First-principles data

crystal, system, theory, remark, quadrupole coupling C_Q of ¹⁷O [MHz], field-gradient asymmetry η
low-density non-crystalline InGaZnO4 (mass density 5.53 g/cm³), "O atom (bonded to 1 In and 2 Ga; 2.78 Å from the defect) at an O vacancy (charge 0; the missing O was bonded to 1 In, 2 Ga and 1 Zn; nearest metals Ga at 1.7 Å, Zn at 1.8 Å, In at 2.4 Å, Ga at 2.5 Å and Ga at 3.4 Å)", r²SCAN, such values missed their lab check; a learned potential made the glass, 5.78, 0.27